Relaxed structures from a DFT study of these cases:
- C on O's site with added H near the interface of amorphous HfO2 on amorphous InGaZnO4
- C on O's site near the interface of amorphous HfO2 on amorphous InGaZnO4

They can include metastable forms and reference structures, such as a clean host or a free molecule. Learned potentials proposed many of the starting structures, and made any amorphous part.

A periodic cell (CGa20Hf40In20O159Zn20, charge +2), relaxed in r2SCAN:
260
Lattice="11 0 0 0 11 0 0 0 26.3517" pbc="T T T"
O 7.826 1.042 0.04
O 6.022 8.413 0.112
In 1.814 9.322 0.181
O 4.491 5.643 0.411
O 5.191 0.078 0.454
Ga 0.959 4.434 0.744
In 9.444 2.249 0.78
O 3.421 8.183 0.811
O 10.465 5.65 0.917
Zn 5.272 2.025 0.967
O 0.291 8.049 1.178
Zn 6.967 7.47 1.515
O 7.64 9.788 1.552
O 7.193 5.409 1.697
In 9.737 9.754 1.734
In 1.919 1.139 1.781
In 4.851 9.546 1.812
O 0.783 10.383 1.828
Zn 7.272 0.614 2.036
O 1.897 5.553 2.033
O 0.97 3.032 2.096
Ga 9.026 5.507 2.124
O 8.812 7.456 2.103
O 3.712 2.156 2.16
In 3.824 6.445 2.2
O 6.684 2.442 2.338
O 9.313 0.901 2.507
Ga 0.71 6.897 2.546
O 9.277 3.704 2.649
O 5.427 7.737 2.821
O 3.227 10.485 2.827
Zn 6.197 4.211 2.901
Zn 2.857 3.686 2.965
O 5.839 10.879 3.343
O 4.48 4.719 3.436
Ga 1.594 9.877 3.526
O 1.759 8.004 3.585
Zn 4.257 0.986 3.681
O 10.434 6.072 3.673
Zn 8.08 2.588 3.845
In 0.092 3.991 3.83
O 10.171 9.451 3.986
O 1.229 0.767 4.061
In 8.975 7.705 4.202
In 10.155 0.666 4.461
O 7.666 6.122 4.619
O 1.95 4.063 4.68
O 3.692 6.695 4.733
Ga 6.848 10.467 4.782
In 5.769 7.31 4.859
O 6.745 3.416 5.03
O 7.326 8.749 5.028
O 8.117 0.819 5.152
O 10.156 2.767 5.205
O 3.762 1.871 5.333
Ga 2.682 7.994 5.395
In 3.716 4.724 5.54
O 1.958 9.645 5.469
Ga 7.259 4.918 5.958
Zn 10.962 9.201 5.988
In 2.054 0.779 6.091
Zn 5.46 2.19 6.06
O 5.923 0.101 6.252
O 5.598 5.669 6.335
O 10.826 0.022 6.388
O 4.512 8.443 6.5
O 1.286 6.935 6.561
C 0.086 7.324 6.574
Ga 10.62 2.923 6.979
Ga 7.729 0.944 7.061
Ga 4.791 10.09 7.332
O 8.401 4.914 7.406
O 1.056 1.907 7.638
O 3.38 4.395 7.575
O 6.489 2.239 7.678
O 0.062 4.535 7.7
Ga 9.912 5.998 7.65
Zn 5.286 7.062 7.732
O 3.132 10.813 7.7
O 9.18 2.084 7.787
O 8.454 10.486 7.936
Zn 1.742 4.931 8.405
In 10.368 0.268 8.46
O 7.003 7.318 8.594
O 0.613 9.468 8.772
In 7.847 3.411 8.925
O 5.697 10.357 8.896
Zn 2.062 2.127 9.237
Ga 4.385 4.415 9.211
In 7.482 9.195 9.228
Ga 2.371 9.982 9.212
O 4.405 6.332 9.265
Zn 5.504 1.284 9.422
O 10.21 6.668 9.385
O 3.977 2.617 9.573
O 6.167 4.464 9.942
O 3.609 8.818 9.923
Ga 10.868 8.356 10.081
O 2.267 5.367 10.204
O 2.17 0.393 10.322
O 7.164 1.903 10.263
O 10.1 0.889 10.392
In 6.296 6.601 10.509
Ga 3.086 7.074 10.581
O 9.221 9.06 10.556
O 8.941 3.942 10.658
Ga 9.594 5.666 10.833
O 1.378 2.685 10.982
O 1.36 7.905 11.079
O 6.432 8.758 11.06
Ga 4.83 9.752 11.107
O 5.046 0.564 11.271
In 8.321 0.618 11.373
Zn 0.649 0.595 11.585
In 3.437 1.795 11.623
O 8.132 6.451 11.592
Zn 6.831 3.344 11.688
Ga 1.684 4.333 11.726
O 10.95 5.138 11.945
O 4.523 6.699 11.85
O 3.505 3.869 12.166
In 9.831 3.209 12.522
In 8.56 8.433 12.536
O 0.222 9.919 12.556
O 4.139 9.322 12.773
O 7.919 2.133 12.892
Ga 4.479 5.192 12.881
Ga 1.024 8.309 12.97
O 8.062 10.475 13.034
O 6.207 4.513 13.128
O 10.766 1.526 13.205
O 2.638 0.969 13.342
O 10.356 7.447 13.34
O 1.982 6.667 13.441
Zn 5.488 8.229 13.495
O 1.164 3.885 13.618
Zn 7.734 5.795 13.746
O 7.194 7.623 13.839
O 9.349 4.598 14.022
Zn 10.239 10.69 13.966
Hf 0.199 5.709 14.145
Zn 3.258 10.272 14.17
Hf 1.424 2.076 14.49
Hf 7.405 0.957 14.64
O 4.258 5.507 14.702
O 1.814 8.831 14.74
O 5.642 2.246 15.067
Hf 2.97 7.114 15.261
O 4.687 8.208 15.323
Hf 5.658 4.224 15.407
O 8.948 10.871 15.408
O 0.65 0.297 15.524
O 8.414 2.352 15.727
O 7.321 5.209 15.712
O 6.069 10.819 15.722
O 2.869 2.6 15.85
O 1.635 5.64 15.834
O 0.079 2.78 15.936
O 10.184 6.011 15.926
O 3.331 10.714 16.064
Hf 9.175 4.259 16.22
Hf 4.509 1.248 16.522
Hf 9.986 1.15 16.585
Hf 1.296 9.721 16.721
Hf 5.825 9.03 16.772
O 7.508 8.05 16.929
O 2.392 7.842 17.135
O 10.794 8.255 17.142
O 5.349 4.267 17.332
Hf 1.755 3.347 17.482
Hf 0.593 6.407 17.453
O 10.876 4.334 17.657
O 10.468 10.601 17.844
O 5.079 7.4 17.911
O 5.84 1.463 18.035
O 8.298 4.613 17.989
Hf 6.748 6.109 18.135
Hf 9.032 8.757 18.141
O 9.326 1.997 18.309
O 3.456 2.263 18.265
O 2.24 10.252 18.359
O 5.093 9.918 18.522
O 2.109 5.134 18.558
O 7.956 10.408 18.574
O 1.014 1.979 18.672
Hf 3.541 8.491 19.001
Hf 5.205 3.211 19.138
O 8.114 7.179 19.192
Hf 9.824 3.804 19.321
O 10.595 6.111 19.333
Hf 9.653 0.445 19.645
Hf 6.3 0.251 19.74
Hf 2.54 0.839 19.674
O 5.842 5.284 19.694
O 1.669 7.761 19.692
O 9.976 8.876 19.994
O 6.832 2.506 20.154
O 4.545 1.271 20.378
Hf 1.395 5.759 20.378
O 0.491 0.169 20.621
O 8.653 4.807 20.582
O 2.979 9.915 20.618
O 0.436 4.028 20.739
O 4.273 7.602 20.663
O 9.668 2.222 20.781
O 4.146 3.837 20.773
O 8.098 0.177 20.93
Hf 9.269 6.74 20.906
Hf 0.799 9.117 21.034
O 2.259 1.987 21.388
O 5.967 9.932 21.454
Hf 4.69 5.716 21.562
Hf 7.519 3.554 21.714
O 0.178 7.024 21.766
Hf 0.371 2.248 21.866
O 7.882 7.848 21.856
O 2.563 5.935 21.996
Hf 4.163 9.219 22.236
Hf 4.114 2.331 22.29
O 6.527 5.233 22.28
Hf 7.877 9.795 22.393
O 2.075 8.69 22.621
O 10.062 9.558 22.584
O 3.997 0.208 22.851
O 6.149 2.408 22.859
O 8.99 5.711 22.905
O 5.059 7.431 23.129
O 4.169 4.288 23.18
O 8.676 2.969 23.279
Hf 1.539 6.955 23.446
O 0.611 0.839 23.464
O 0.383 3.42 23.532
Hf 7.286 6.741 23.568
O 8.515 0.152 24.006
O 7.287 8.766 24.143
O 3.268 2.157 24.302
Hf 9.7 4.47 24.366
Hf 10.4 10.444 24.352
O 6.111 0.283 24.529
Hf 7.295 1.987 24.541
O 0.11 6.058 24.646
O 3.866 9.267 24.632
O 2.955 6.306 24.735
Hf 4.118 0.253 24.855
O 5.925 5.843 24.853
O 0.611 8.659 24.912
Hf 1.185 2.119 24.993
Hf 4.016 4.312 25.133
O 8.519 6.359 25.321
Hf 4.579 7.394 25.292
O 5.605 3.047 25.695
O 8.275 3.584 25.676
Hf 7.245 10.033 25.785
O 10.77 0.879 25.93
Hf 10.179 7.314 25.924
O 9.316 9.304 25.928
O 10.798 3.419 25.979
O 2.298 3.699 26.043
O 2.369 0.412 26.101
Zn 6.821 4.808 26.233

A periodic cell (CGa20Hf40In20O159Zn20, charge +2), relaxed in r2SCAN:
260
Lattice="11 0 0 0 11 0 0 0 26.3517" pbc="T T T"
O 7.829 1.057 0.043
O 6.014 8.432 0.098
In 1.74 9.355 0.177
O 5.193 0.112 0.442
O 4.392 5.725 0.43
Ga 0.913 4.382 0.722
O 3.419 8.29 0.685
In 9.483 2.208 0.782
Zn 5.244 2.04 0.95
O 10.429 5.636 0.904
O 0.173 8.055 1.144
Zn 6.88 7.372 1.454
O 7.635 9.797 1.541
O 7.139 5.356 1.634
In 9.727 9.727 1.733
In 1.928 1.128 1.837
In 4.894 9.575 1.788
O 0.793 10.351 1.857
Zn 7.27 0.623 2.04
O 1.825 5.452 2.022
O 0.858 2.951 2.053
Ga 8.965 5.468 2.089
O 8.717 7.398 2.089
O 3.7 2.231 2.185
In 3.62 6.624 2.158
O 6.612 2.437 2.375
O 9.311 0.871 2.517
Ga 0.637 6.861 2.479
O 9.237 3.687 2.645
Zn 6.082 4.217 2.829
O 5.35 7.734 2.783
O 3.286 10.534 2.788
Zn 2.885 3.802 2.924
O 1.977 7.904 3.178
O 5.865 10.877 3.37
O 4.473 4.915 3.492
Ga 1.751 9.732 3.469
Zn 4.309 1.035 3.677
O 10.425 6.069 3.677
Zn 8.044 2.569 3.837
In 0.08 3.971 3.798
O 10.141 9.344 4.001
O 1.261 0.66 4.063
In 8.895 7.641 4.171
In 10.181 0.613 4.452
O 7.632 6.004 4.537
O 1.949 4.032 4.644
In 5.712 7.133 4.744
Ga 6.838 10.394 4.816
O 3.591 6.767 4.987
O 7.219 8.636 5.018
O 6.747 3.325 5.082
O 8.139 0.731 5.162
O 10.189 2.722 5.188
O 3.767 1.827 5.363
O 1.994 9.503 5.39
In 3.653 4.738 5.583
Ga 7.271 4.851 5.941
Zn 10.988 9.115 5.884
Ga 2.902 8.068 5.972
In 2.05 0.715 6.07
Zn 5.449 2.162 6.112
O 5.948 0.059 6.301
O 5.625 5.631 6.337
O 10.876 10.935 6.367
C 0.152 7.345 6.711
O 4.55 8.454 6.775
O 1.358 7.019 6.94
Ga 10.642 2.91 6.964
Ga 7.752 0.927 7.061
O 8.407 4.908 7.394
Ga 4.84 10.147 7.468
O 1.058 1.866 7.627
O 3.355 4.431 7.615
O 6.505 2.208 7.712
O 0.068 4.527 7.687
Ga 9.911 5.992 7.672
O 3.111 10.751 7.687
O 9.196 2.072 7.769
Zn 5.466 6.985 7.757
O 8.473 10.467 7.943
In 10.399 0.247 8.43
Zn 1.717 5.042 8.409
O 7.134 7.29 8.654
O 0.636 9.467 8.811
In 7.866 3.411 8.93
O 5.744 10.402 9.014
Zn 2.056 2.162 9.225
Ga 4.345 4.454 9.272
O 4.47 6.369 9.284
In 7.536 9.194 9.273
Ga 2.378 9.988 9.258
O 10.259 6.656 9.405
Zn 5.535 1.35 9.48
O 3.976 2.634 9.583
O 6.168 4.459 9.971
O 3.644 8.853 9.951
Ga 10.901 8.349 10.111
O 2.353 5.37 10.204
O 2.196 0.426 10.327
O 7.213 1.921 10.287
O 10.133 0.87 10.366
O 8.988 3.95 10.644
In 6.333 6.591 10.554
Ga 3.142 7.106 10.598
O 9.257 9.042 10.592
Ga 9.617 5.673 10.847
O 1.379 2.715 10.973
O 1.404 7.901 11.095
O 6.463 8.752 11.085
Ga 4.888 9.799 11.114
O 5.079 0.615 11.327
In 8.376 0.635 11.385
Zn 0.666 0.593 11.581
In 3.437 1.81 11.63
O 8.163 6.442 11.633
Zn 6.84 3.343 11.707
Ga 1.705 4.353 11.729
O 10.985 5.165 11.95
O 4.552 6.711 11.882
O 3.517 3.881 12.178
In 9.862 3.223 12.52
In 8.584 8.438 12.568
O 0.245 9.916 12.555
O 4.171 9.347 12.767
O 7.947 2.146 12.9
Ga 4.489 5.199 12.902
Ga 1.052 8.309 12.983
O 8.076 10.483 13.031
O 6.218 4.519 13.141
O 10.774 1.52 13.188
O 2.635 0.967 13.338
O 10.383 7.455 13.359
O 2.007 6.66 13.452
Zn 5.503 8.234 13.489
O 1.167 3.88 13.617
Zn 7.751 5.801 13.757
O 7.207 7.63 13.856
O 9.368 4.603 14.021
Zn 10.259 10.69 13.966
Hf 0.217 5.71 14.155
Zn 3.279 10.276 14.167
Hf 1.429 2.072 14.489
Hf 7.413 0.958 14.634
O 4.269 5.501 14.723
O 1.834 8.831 14.739
O 5.646 2.245 15.06
Hf 2.986 7.111 15.272
O 4.695 8.21 15.315
Hf 5.676 4.22 15.409
O 8.956 10.871 15.402
O 0.653 0.296 15.517
O 8.415 2.353 15.725
O 7.335 5.211 15.712
O 6.074 10.82 15.716
O 2.872 2.6 15.842
O 1.643 5.635 15.841
O 0.079 2.782 15.928
O 10.191 6.013 15.929
O 3.336 10.715 16.06
Hf 9.185 4.258 16.219
Hf 4.513 1.249 16.515
Hf 9.988 1.151 16.581
Hf 1.299 9.722 16.716
Hf 5.83 9.032 16.766
O 7.511 8.049 16.919
O 2.396 7.844 17.135
O 10.799 8.258 17.134
O 5.361 4.271 17.332
Hf 1.759 3.352 17.475
Hf 0.595 6.41 17.455
O 10.879 4.332 17.655
O 10.468 10.601 17.836
O 5.08 7.399 17.903
O 5.841 1.466 18.026
O 8.302 4.611 17.985
Hf 6.745 6.105 18.131
Hf 9.031 8.758 18.128
O 9.324 1.996 18.3
O 3.458 2.269 18.255
O 2.238 10.254 18.352
O 5.091 9.919 18.514
O 2.111 5.135 18.558
O 7.951 10.407 18.56
O 1.017 1.978 18.657
Hf 3.541 8.492 18.994
Hf 5.2 3.213 19.136
O 8.111 7.181 19.183
Hf 9.822 3.801 19.315
O 10.589 6.112 19.325
Hf 9.648 0.44 19.636
Hf 6.295 0.253 19.729
Hf 2.543 0.843 19.664
O 5.843 5.284 19.694
O 1.662 7.761 19.678
O 9.969 8.882 19.982
O 6.829 2.506 20.144
O 4.545 1.278 20.365
Hf 1.387 5.756 20.372
O 0.487 0.17 20.611
O 8.649 4.807 20.575
O 2.974 9.92 20.609
O 0.429 4.027 20.733
O 4.262 7.601 20.653
O 9.671 2.216 20.762
O 4.141 3.842 20.771
O 8.09 0.177 20.918
Hf 9.257 6.74 20.898
Hf 0.797 9.119 21.013
O 2.257 1.991 21.374
O 5.96 9.933 21.441
Hf 4.674 5.725 21.562
Hf 7.506 3.559 21.699
O 0.165 7.027 21.752
O 7.865 7.844 21.846
Hf 0.368 2.239 21.852
O 2.551 5.943 21.988
Hf 4.158 9.231 22.232
Hf 4.106 2.342 22.289
O 6.51 5.227 22.282
Hf 7.862 9.791 22.379
O 2.059 8.698 22.605
O 10.04 9.556 22.566
O 4.003 0.232 22.826
O 6.144 2.421 22.858
O 8.969 5.712 22.898
O 5.064 7.417 23.101
O 8.685 2.947 23.235
O 4.149 4.297 23.189
Hf 1.514 6.967 23.431
O 0.607 0.829 23.452
O 0.39 3.409 23.516
Hf 7.249 6.742 23.555
O 8.504 0.161 23.994
O 7.265 8.773 24.128
O 3.253 2.146 24.287
Hf 9.704 4.442 24.319
Hf 10.387 10.436 24.331
O 6.109 0.296 24.523
Hf 7.308 1.98 24.518
O 3.905 9.285 24.531
O 0.084 6.051 24.625
O 2.934 6.333 24.708
Hf 4.115 0.261 24.836
O 5.878 5.852 24.866
O 0.587 8.655 24.887
Hf 1.197 2.093 24.986
Hf 3.997 4.359 25.145
O 8.463 6.359 25.313
Hf 4.55 7.428 25.274
O 8.284 3.569 25.628
O 5.583 3.082 25.7
Hf 7.248 10.041 25.775
O 10.78 0.838 25.924
O 10.778 3.389 25.94
Hf 10.127 7.303 25.88
O 9.292 9.304 25.898
O 2.283 3.695 26.029
O 2.376 0.425 26.109
Zn 6.837 4.777 26.161

A periodic cell (CGa20Hf40In20O159Zn20, charge +3, net moment 1 μB), relaxed in r2SCAN:
260
Lattice="11 0 0 0 11 0 0 0 26.3517" pbc="T T T"
O 7.836 1.035 0.035
O 6.037 8.399 0.103
In 1.811 9.31 0.205
O 5.201 0.063 0.442
O 4.505 5.636 0.406
Ga 0.963 4.428 0.743
In 9.448 2.244 0.793
O 3.438 8.18 0.791
O 10.456 5.63 0.901
Zn 5.28 2.014 0.966
O 0.298 8.028 1.183
Zn 6.974 7.466 1.52
O 7.636 9.783 1.548
O 7.202 5.406 1.699
In 9.735 9.736 1.748
In 1.922 1.127 1.786
In 4.861 9.541 1.812
O 0.782 10.371 1.833
Zn 7.281 0.607 2.046
O 1.901 5.55 2.027
O 0.976 3.024 2.091
Ga 9.035 5.5 2.128
O 8.82 7.455 2.101
O 3.717 2.148 2.151
In 3.829 6.439 2.195
O 6.693 2.436 2.333
O 9.318 0.884 2.506
O 9.281 3.691 2.649
Ga 0.725 6.892 2.564
O 5.43 7.731 2.816
O 3.23 10.479 2.817
Zn 6.201 4.204 2.896
Zn 2.865 3.677 2.962
O 5.842 10.873 3.346
O 4.484 4.716 3.43
Ga 1.603 9.871 3.533
O 1.774 8 3.59
Zn 4.26 0.981 3.678
O 10.435 6.059 3.666
In 0.098 3.978 3.828
Zn 8.081 2.587 3.854
O 10.171 9.439 3.991
O 1.23 0.761 4.059
In 8.975 7.696 4.205
In 10.154 0.658 4.463
O 7.668 6.112 4.613
O 1.956 4.059 4.675
O 3.699 6.693 4.733
Ga 6.844 10.459 4.79
In 5.773 7.299 4.854
O 6.743 3.412 5.033
O 7.322 8.74 5.029
O 8.114 0.814 5.152
O 10.158 2.762 5.205
O 3.762 1.865 5.329
Ga 2.707 7.999 5.418
In 3.72 4.722 5.535
O 1.966 9.645 5.471
Ga 7.261 4.915 5.959
Zn 10.972 9.193 5.989
In 2.054 0.778 6.09
Zn 5.457 2.187 6.059
O 5.923 0.091 6.264
O 5.6 5.667 6.339
O 10.826 0.015 6.386
O 4.495 8.44 6.511
O 1.304 6.934 6.58
C 0.104 7.322 6.583
Ga 10.622 2.927 6.978
Ga 7.725 0.945 7.06
Ga 4.783 10.089 7.342
O 8.403 4.919 7.407
O 1.052 1.903 7.638
O 3.385 4.395 7.573
O 6.483 2.24 7.678
O 0.065 4.533 7.714
Ga 9.919 5.998 7.652
Zn 5.27 7.055 7.736
O 3.126 10.817 7.705
O 9.177 2.087 7.78
O 8.445 10.494 7.948
Zn 1.752 4.943 8.401
In 10.366 0.274 8.452
O 6.985 7.324 8.601
O 0.605 9.476 8.776
In 7.851 3.411 8.915
O 5.679 10.351 8.916
Zn 2.057 2.132 9.235
Ga 4.402 4.404 9.194
In 7.474 9.198 9.231
Ga 2.362 9.987 9.215
O 4.396 6.319 9.279
Zn 5.502 1.287 9.423
O 10.185 6.683 9.388
O 3.974 2.619 9.573
O 6.171 4.464 9.941
O 3.6 8.815 9.921
Ga 10.854 8.365 10.079
O 2.223 5.398 10.21
O 2.178 0.4 10.329
O 7.163 1.907 10.256
O 10.103 0.905 10.384
In 6.284 6.602 10.506
Ga 3.071 7.081 10.584
O 9.21 9.076 10.566
O 8.92 3.957 10.663
Ga 9.573 5.682 10.834
O 1.369 2.691 10.984
O 1.344 7.923 11.085
O 6.423 8.76 11.078
Ga 4.821 9.765 11.093
O 5.048 0.573 11.283
In 8.324 0.625 11.353
Zn 0.646 0.614 11.576
In 3.436 1.803 11.621
O 8.112 6.458 11.61
Zn 6.838 3.366 11.674
Ga 1.667 4.346 11.717
O 4.518 6.71 11.87
O 10.924 5.148 11.952
O 3.494 3.88 12.15
In 9.819 3.226 12.515
In 8.527 8.444 12.533
O 0.242 9.952 12.571
O 4.11 9.324 12.758
O 7.915 2.149 12.879
Ga 4.472 5.186 12.879
Ga 1.01 8.328 12.964
O 8.088 10.497 13.031
O 6.209 4.525 13.139
O 10.749 1.543 13.208
O 10.338 7.471 13.341
O 2.64 0.996 13.355
O 1.96 6.685 13.442
Zn 5.447 8.186 13.431
O 1.155 3.91 13.617
Zn 7.723 5.824 13.762
O 7.168 7.65 13.861
Zn 10.208 10.701 13.949
O 9.327 4.61 14.034
Hf 0.175 5.73 14.137
Zn 3.237 10.286 14.146
Hf 1.397 2.096 14.473
Hf 7.409 0.983 14.612
O 4.232 5.488 14.703
O 1.808 8.842 14.755
O 5.636 2.25 15.036
Hf 2.943 7.103 15.249
O 4.697 8.143 15.312
Hf 5.662 4.228 15.387
O 8.939 10.885 15.411
O 0.653 0.314 15.539
O 8.398 2.369 15.726
O 6.074 10.827 15.672
O 7.307 5.241 15.76
O 1.62 5.646 15.837
O 2.843 2.599 15.851
O 0.054 2.796 15.929
O 10.172 6.028 15.93
O 3.373 10.702 16.05
Hf 9.189 4.26 16.21
Hf 4.478 1.282 16.485
Hf 9.977 1.157 16.584
Hf 5.841 9.058 16.666
Hf 1.286 9.73 16.71
O 7.5 8.056 16.944
O 2.392 7.841 17.145
O 10.793 8.27 17.15
O 5.308 4.176 17.3
Hf 1.751 3.365 17.482
Hf 0.583 6.415 17.46
O 10.876 4.349 17.647
O 10.467 10.613 17.85
O 5.782 1.356 18.039
O 8.313 4.615 17.995
O 5.068 7.517 17.955
Hf 6.854 6.083 18.119
Hf 9.039 8.78 18.156
O 9.325 2.01 18.31
O 3.438 2.266 18.266
O 2.26 10.284 18.338
O 5.153 9.845 18.506
O 2.107 5.15 18.561
O 7.966 10.429 18.61
O 0.994 2.019 18.694
Hf 3.446 8.526 19.03
Hf 5.189 3.193 19.137
O 8.137 7.172 19.191
Hf 9.859 3.802 19.331
O 10.592 6.103 19.341
O 5.842 5.281 19.625
Hf 9.661 0.465 19.65
Hf 2.526 0.862 19.685
O 1.625 7.78 19.703
Hf 6.342 0.263 19.81
O 9.966 8.893 20.003
O 6.835 2.469 20.127
O 4.541 1.263 20.376
Hf 1.401 5.767 20.391
O 0.493 0.179 20.625
O 8.648 4.789 20.565
O 2.978 9.93 20.612
O 4.245 7.606 20.654
O 9.669 2.238 20.792
O 4.164 3.835 20.766
O 0.442 4.041 20.756
Hf 9.279 6.706 20.931
O 8.123 0.197 20.969
Hf 0.756 9.133 21.081
O 2.261 2.004 21.396
O 5.986 9.929 21.446
Hf 4.699 5.721 21.555
Hf 7.537 3.52 21.708
O 0.179 7.017 21.779
Hf 0.373 2.255 21.888
O 7.897 7.837 21.85
O 2.572 5.935 22
O 6.541 5.214 22.246
Hf 4.165 9.209 22.245
Hf 4.12 2.328 22.3
Hf 7.906 9.778 22.408
O 2.083 8.687 22.619
O 10.092 9.548 22.588
O 4.007 0.205 22.842
O 6.16 2.394 22.841
O 8.998 5.693 22.892
O 5.081 7.408 23.102
O 4.179 4.285 23.174
O 8.68 2.962 23.287
O 0.617 0.836 23.465
O 0.393 3.42 23.543
Hf 1.548 6.953 23.462
Hf 7.29 6.723 23.558
O 8.532 0.129 24.012
O 7.296 8.75 24.136
O 3.281 2.148 24.302
Hf 9.703 4.466 24.383
Hf 10.414 10.441 24.38
O 6.123 0.278 24.521
Hf 7.295 1.986 24.553
O 0.116 6.051 24.647
O 3.909 9.251 24.587
O 2.969 6.302 24.732
O 5.932 5.825 24.84
Hf 4.128 0.239 24.853
O 0.622 8.648 24.919
Hf 1.197 2.11 25.001
Hf 4.026 4.306 25.131
O 8.527 6.341 25.304
Hf 4.597 7.386 25.29
O 5.614 3.034 25.686
O 8.28 3.579 25.685
Hf 7.252 10.027 25.785
O 10.784 0.864 25.934
Hf 10.182 7.303 25.931
O 9.323 9.292 25.934
O 10.803 3.4 25.98
O 2.303 3.699 26.036
O 2.381 0.394 26.097
Zn 6.829 4.809 26.237
